Computed values

DFT-PBEsol predicts that P_As^{×} in monoclinic ordered AlP0.8As0.2 (space group Cm, No. 8) (50-atom cell, μi = μi(pure element)) has an E_form of -0.30 eV.
PET-OMat-S (machine-learned potential) gives Pd_Sc^{×} in trigonal Sc3Rh2PdGa3 (space group P31m, No. 157) (27-atom cell, μi = μi(pure element)) an E_form of 1.27 eV.
DFT-PBEsol gives Cu_i^{×} in orthorhombic CsCuSe4 (space group P212121, No. 19) (48-atom cell, μi = μi(pure element)) (remark: doubtful) an E_form of 0.71 eV.
OFR2 gives Nb_Rh^{×} in cubic Nb6FeRh (space group Pm-3, No. 200) (32-atom cell, μi = μi(pure element)) (remark: doubtful: it includes the strain energy of another functional's geometry) an E_form of 1.57 eV.
r2SCAN+D3(BJ)-ATM+SOC gives Sb_Au^{×} (8-fold site) in tetragonal Ca4Au3Sb (space group I4/mmm, No. 139) (32-atom cell, μi = μi(pure element)) (remark: doubtful: it includes the strain energy of another functional's geometry) an E_form of -0.86 eV.
hybrid DFT (HSE06) gives O_i^{×} in rhombohedral ordered Sc0.6In0.2Ga0.2N (space group R3m, No. 160) (40-atom cell, μi = μi(pure element)) (remark: doubtful: it includes the strain energy of another functional's geometry) an E_form of 0.99 eV.
SevenNet-0 (machine-learned potential) gives a neutral O vacancy in hexagonal LaH3O3 (space group P63/m) (28-atom cell, from the pure elements) an E_form of 3.96 eV.
DFT (r2SCAN) gives a neutral Nb vacancy in Nb3N2 (space group R-3c) (40-atom cell, Nb-rich) an E_form of 2.16 eV.
rSCAN predicts that Va_W^{×} in cubic HfWCr4 (space group F-43m, No. 216) (24-atom cell, μi = μi(pure element)) (remark: doubtful: it includes the strain energy of another functional's geometry) has an E_form of 4.45 eV.
r2SCAN+SOC predicts that Hf_Ti^{×} in rhombohedral ordered Hf0.5Ti0.5N (space group R-3m, No. 166) (28-atom cell, μi = μi(pure element)) has an E_form of 0.13 eV.
DFT (r2SCAN) predicts that Sn_i^{×} in cubic Cd6SnO8 (space group Fm-3m, No. 225) (30-atom cell, μi = μi(pure element)) has an E_form of 2.13 eV.
hybrid DFT (HSE06) predicts that Va_F^{×} (3-fold site) in orthorhombic rubidium difluoroiodate (space group Pca21, No. 29) (24-atom cell, μi = μi(pure element)) has an E_form of 3.64 eV.